Simulation summary

At the r2SCAN level, SrMgAu2Zn in I-4m2 shows a field gradient Vzz (Au) of -16.5 ×10²¹ V/m², a field gradient's asymmetry (Au) of 0.63, a quadrupole coupling size (Au) of 218 MHz and a highest NQR line (Au) of 116 MHz.
At the r²SCAN with spin–orbit coupling level, HfTi3Fe2 in P4/mmm shows a magnetic anisotropy constant of -0.90 MJ/m³ and a magnetic anisotropy energy of -0.26 meV per magnetic atom.
According to r2SCAN, MnRh2Ir in I4/mmm has a field gradient Vzz (Ir) of -1.36 ×10²¹ V/m², a field gradient's asymmetry (Ir) of 0.00, a quadrupole coupling size (Ir) of 26.8 MHz and a highest NQR line (Ir) of 13.4 MHz.
At the r²SCAN with spin–orbit coupling level, TlP5 in Pmc21 (remark: The undoped crystal's own electrons and holes change the coefficient by 10 μV/K or more up to 10¹⁸ per cm³ at 900 K, and the second set's often at heavier doping and lower temperature too. Those values hang on the gap, and on giving electrons and holes the same relaxation time. r2SCAN usually makes a gap too narrow. HSE06 gives these bands a gap of 1.67 eV) shows a undoped carriers of each sign (600 K) of 5e+14 per cm³.
At the r2SCAN level, the 193Ir Mössbauer spectrum of Ti2NbIr in P42/mmc shows a quadrupole splitting (Ir) of 1.02 mm/s, a field gradient Vzz (Ir) of 6.40 ×10²¹ V/m² and a field gradient's asymmetry (Ir) of 0.48.
At the r²SCAN with spin–orbit coupling level, Hf2Co2Ir2GaAl in P-4m2 shows an orbital moments (spins along c, Co) of 0.044 μB, an orbital moments (spins along c, Ir) of 0.024 μB, an orbital moments (spins along a, Co) of 0.043 μB and an orbital moments (spins along a, Ir) of 0.008 μB.
According to r²SCAN+rVV10, In2Te2Se in Cc has a rms displacement at 298 K (In, a) of 0.132 Å, a rms displacement at 298 K (In, b) of 0.137 Å, a rms displacement at 298 K (In, c) of 0.134 Å, a rms displacement at 298 K (Te, a) of 0.125 Å, a rms displacement at 298 K (Te, b) of 0.129 Å and a rms displacement at 298 K (Te, c) of 0.127 Å.
According to HSE06 with spin–orbit coupling, Ca4GeSi in R-3m has a undoped Seebeck coefficient with scattering by density of states (600 K) of -798 μV/K and a undoped Seebeck coefficient with scattering by density of states (900 K) of -526 μV/K.
Measurements on Si (Fd-3m) find a defect level below the conduction band of 0.23 eV (for Pt, acceptor, substitutional). According to r²SCAN with HSE06 band edges, Pt_{Si} in diamond cubic silicon has a transition level below conduction band (0/-1) of 0.12 eV.
According to r2SCAN, the 189Os Mössbauer spectrum of Ti2OsPtSb2 in I-42d has an isomer shift against a source of ¹⁸⁹Ir (Os) of -0.20 mm/s, a quadrupole coupling (Os) of 0.97 mm/s, a field gradient Vzz (Os) of 1.36 ×10²¹ V/m² and a field gradient's asymmetry (Os) of 0.00.
At the r²SCAN with HSE06 band edges level, V on Bi's site in tetragonal zircon BiVO4 in I41/amd shows a zero phonon line (hole capture at charge 0) of 1.95 eV.
At the r2SCAN level, Li3Ir2H9 in P6_3/mmc shows a field gradient Vzz (Ir) of -21.9 ×10²¹ V/m², a field gradient's asymmetry (Ir) of 0.00, a quadrupole coupling size (Ir) of 433 MHz and a highest NQR line (Ir) of 216 MHz.
According to r2SCAN, the 197Au Mössbauer spectrum of Rb3AuF7 in P4/mbm has a quadrupole splitting (Au) of 3.48 mm/s, a field gradient Vzz (Au) of 32.7 ×10²¹ V/m² and a field gradient's asymmetry (Au) of 0.12.
According to r²SCAN with HSE06 band edges, Mn_{Ga} in GaAl7O12 in R-3 (in the growth environment that most promotes this defect) has a formation energy with Fermi level at valence band top (charge 0) of 0.49 eV.
According to r2SCAN, a randomly mixed alloy of Mg0.25Cu0.75WO4 in P2/c (remark: The cell didn't keep the structure that is given, since it was strained by 6%, so its values are those of a distorted form) has a net spin moment of 0.00 μB/atom and a volume above Vegard's law of -0.1 %.
According to r2SCAN, Na3Ni2OsO6 in C2/m has a mean field temperature of 144 K and a Curie Weiss temperature of -274 K.
At the r²SCAN+U shifted to the HSE06 gap level, Na2CeYF8 in I-4m2 shows a refractive index at long wavelengths of 1.45, an electronic permittivity of 2.10, a refractive index at 589 nm of 1.45, a birefringence at long wavelengths of 0.010, a birefringence at 589 nm of 0.011 and a Abbe number of 110.
According to r2SCAN, Ag2CuPO4 in P1 has a rms displacement along one axis at 0 K (Ag) of 0.049 Å, a rms displacement along one axis at 0 K (Cu) of 0.047 Å, a rms displacement along one axis at 0 K (P) of 0.043 Å and a rms displacement along one axis at 0 K (O) of 0.064 Å.
At the r2SCAN level, VPtB in Cmcm shows a field gradient Vzz (Pt) of -9.99 ×10²¹ V/m² and a field gradient's asymmetry (Pt) of 0.05.
According to r²SCAN with spin–orbit coupling, Mn2Ru4GaGe in R-3m has an orbital moments (spins along c, Mn) of 0.033 μB.
According to r2SCAN, CrIr2Zn2 in I4/mmm has a quadrupole coupling size (Ir) of 31.5 MHz and a highest NQR line (Ir) of 15.8 MHz.
At the r2SCAN level, Ca6Al2O in C2/m shows a quadrupole coupling size (O) of 0.619 MHz and a highest NQR line (O) of 0.185 MHz.
At the r²SCAN with HSE06 band edges level, H_{i} in rubidium dihydrogen phosphite (RbH2PO3) in P2_1/c shows a transition level above valence band (+1/-1) of 4.02 eV and a transition level below conduction band (+1/-1) of 4.08 eV.
At the r²SCAN+U level, kieserite-type MnSeO4·H2O (at 300 kelvin) shows a four phonon percent of heat carrying phonons scattering of 15 and a tunnelling percent of conductivity of 15.
According to r2SCAN, the 197Au Mössbauer spectrum of Zr2TiAuO in P4/mmm has a quadrupole splitting (Au) of -0.84 mm/s, a field gradient Vzz (Au) of -7.94 ×10²¹ V/m² and a field gradient's asymmetry (Au) of 0.13.
At the r²SCAN with spin–orbit coupling level, Rb2GaWF6 in Fm-3m shows a magnetic anisotropy constant of -0.0005 MJ/m³ and a magnetic anisotropy energy of -0.0006 meV per magnetic atom.
According to r2SCAN, Zn2Sn2As3N in C2 has a rms displacement along one axis at 0 K (Zn) of 0.047 Å, a rms displacement along one axis at 0 K (Sn) of 0.037 Å, a rms displacement along one axis at 0 K (As) of 0.041 Å and a rms displacement along one axis at 0 K (N) of 0.055 Å.
At the HSE06 with spin–orbit coupling level, Ge5As2Te8 in P-3m1 shows a undoped Seebeck coefficient (a, 600 K) of 119 μV/K and a undoped Seebeck coefficient (a, 900 K) of 87 μV/K.
According to HSE06, a random alloy of CdSn0.5Si0.5As2 in I-42d has a theoretical band gap with spin-orbit coupling of 0.73 eV.
At the r2SCAN level, Ti4IrBi2 in I4/mcm shows a quadrupole coupling size (Ir) of 214 MHz, a highest NQR line (Ir) of 108 MHz and a field gradient's asymmetry (Bi) of 0.31.
At the r2SCAN level, Ti4NbNi in P4/mmm shows a mean spins with what they induce (Ni) of 0.33 μB.
At the r2SCAN level, VNiRuIr in Pmmm shows a field gradient Vzz (Ir) of 12.3 ×10²¹ V/m², a field gradient's asymmetry (Ir) of 0.18, a quadrupole coupling size (Ir) of 242 MHz and a highest NQR line (Ir) of 121 MHz.